DFT results

Calculations on a neutral missing germanium atom (v_Ge) in Mn6BGe2 [P31m, no. 157] (27-atom cell, μ_i = μ_i(pure element)) with DFT-LDA (remark: doubtful: it includes the strain energy of another functional's geometry) yield a ΔE_f of 3.72 eV.
With GGA-PBEsol, we obtain for a neutral missing silicon atom (v_Si) (next to 2 C) in disilicon carbide (Si2C) [I-4m2, no. 119] (supercell size: 54 atoms, chemical potential limit: Si-rich) (remark: doubtful) a ΔE_f of -0.31 eV.
With DFT-LDA, we obtain for a neutral missing scandium atom (v_Sc) (site 1 of 2) in Sc2GeSe4 [R3m, no. 160] (28-atom cell, μ_i = μ_i(pure element)) (remark: doubtful: it includes the strain energy of another functional's geometry) a ΔE_f of 5.75 eV.
With HSE, we obtain for neutral hydrogen at an interstitial site (H_i) in ordered In0.25Ga0.75P0.75As0.25 [Amm2, no. 38] (32-atom cell, μ_i = μ_i(pure element)) (remark: doubtful: it includes the strain energy of another functional's geometry) a ΔE_f of 2.16 eV.
Calculations on neutral antisite yttrium on the antimony sublattice (Y_Sb) in K2YSbS4 [P2/m, no. 10] (32-atom cell, μ_i = μ_i(pure element)) with DFT-LDA (remark: doubtful: it includes the strain energy of another functional's geometry) yield a ΔE_f of -5.05 eV.
Calculations on the neutral sulfur self-interstitial (S_i) in In6Se3S2 [C2/m, no. 12] (33-atom cell, μ_i = μ_i(pure element)) with MS0 (remark: doubtful: it includes the strain energy of another functional's geometry) yield a ΔE_f of -0.14 eV.
With HSE06+D3(BJ), we obtain for the neutral sulfur self-interstitial (S_i) in ordered Hf0.5Zr0.5S2 [C2/c, no. 15] (36-atom cell, μ_i = μ_i(pure element)) (remark: doubtful: it includes the strain energy of another functional's geometry) a ΔE_f of 0.83 eV.
With optB88-vdW, we obtain for a neutral Li interstitial in SrBiO3 [R3] (30-atom cell, from the pure elements) (remark: doubtful: it includes the strain energy of another functional's geometry) a ΔE_f of -1.79 eV.
Calculations on neutral antisite bromine on the lanthanum sublattice (Br_La) in La2GeBr2 [P-3m1, no. 164] (35-atom cell, μ_i = μ_i(pure element)) with rev-vdW-DF2 (remark: doubtful: it includes the strain energy of another functional's geometry) yield a ΔE_f of 2.66 eV.
Calculations on a neutral missing phosphorus atom (v_P) (site 1 of 3) in Ga6N2P3As [P3m1, no. 156] (36-atom cell, μ_i = μ_i(pure element)) with r²SCAN yield a ΔE_f of 3.15 eV.
With r²SCAN, we obtain for a neutral missing tin atom (v_Sn) (site 3 of 3) in ordered Sn0.375Ge0.625Se0.25Te0.75 [Cm, no. 8] (48-atom cell, μ_i = μ_i(pure element)) a ΔE_f of 0.67 eV.
With HSE, we obtain for neutral antisite chromium on the zinc sublattice (Cr_Zn) in Zn2CrAl3O8 [R-3m, no. 166] (28-atom cell, μ_i = μ_i(pure element)) (remark: doubtful: it includes the strain energy of another functional's geometry) a ΔE_f of 0.83 eV.
With GGA-PBEsol, we obtain for neutral antisite platinum on the copper sublattice (Pt_Cu) in YPt2Cu2 [I4/mmm, no. 139] (25-atom cell, μ_i = μ_i(pure element)) a ΔE_f of -0.19 eV.
Calculations on the neutral fluorine self-interstitial (F_i) in AlSeO4F [P-1, no. 2] (28-atom cell, μ_i = μ_i(pure element)) with optPBE-vdW (remark: doubtful: it includes the strain energy of another functional's geometry) yield a ΔE_f of 1.00 eV.
Calculations on a neutral missing phosphorus atom (v_P) (site 1 of 4) in ordered AlP0.625Sb0.375 [Amm2, no. 38] (32-atom cell, μ_i = μ_i(pure element)) with HSE (remark: doubtful: it includes the strain energy of another functional's geometry) yield a ΔE_f of 4.48 eV.
With PET-OMAD-S (machine-learned potential), we obtain for a neutral missing copper atom (v_Cu) in ordered ZrPdCuGa0.5Al0.5 [P-4m2, no. 115] (32-atom cell, μ_i = μ_i(pure element)) a ΔE_f of 0.34 eV.
With PET-OMat-S (machine-learned potential), we obtain for neutral antisite nickel on the platinum sublattice (Ni_Pt) in FeCo2PtNi4 [P4mm, no. 99] (32-atom cell, μ_i = μ_i(pure element)) a ΔE_f of 0.35 eV.
Calculations on a neutral missing hafnium atom (Va_Hf) (site 2 of 2) in Hf4VC5 [I4/mmm, no. 139] (50-atom cell, μ_i = μ_i(pure element)) with r²SCAN yield a ΔE_f of 8.59 eV.
Calculations on a neutral missing oxygen atom (v_O) in LaPbSbO6 [P312, no. 149] (27-atom cell, μ_i = μ_i(pure element)) with AM05 (remark: doubtful: it includes the strain energy of another functional's geometry) yield a ΔE_f of 2.28 eV.
With GGA-PBEsol, we obtain for a neutral missing titanium atom (v_Ti) (site 3 of 3) in Ti5Cu3 [P4/mmm, no. 123] (supercell size: 32 atoms, chemical potential limit: Cu-rich) a ΔE_f of 2.84 eV.
Calculations on a neutral missing palladium atom (v_Pd) in Cs2PdAuO4 [Amm2, no. 38] (32-atom cell, μ_i = μ_i(pure element)) with r²SCAN yield a ΔE_f of 4.05 eV.
Calculations on a neutral missing tellurium atom (v_Te) (site 2 of 3) in MgSn4Te5 [C2/m, no. 12] (30-atom cell, μ_i = μ_i(pure element)) with r2SCAN+rVV10+SOC (remark: doubtful: it includes the strain energy of another functional's geometry) yield a ΔE_f of 2.22 eV.
With GGA-PBEsol, we obtain for neutral antisite gold on the yttrium sublattice (Au_Y) (4-fold site) in Y5Rh2Au [Fmmm, no. 69] (32-atom cell, μ_i = μ_i(pure element)) a ΔE_f of -0.81 eV.
With r²SCAN, we obtain for a neutral missing strontium atom (v_Sr) (next to 2 Pd and 4 Zn) in Sr4PdZn3 [Pmm2, no. 25] (32-atom cell, μ_i = μ_i(pure element)) a ΔE_f of 1.82 eV.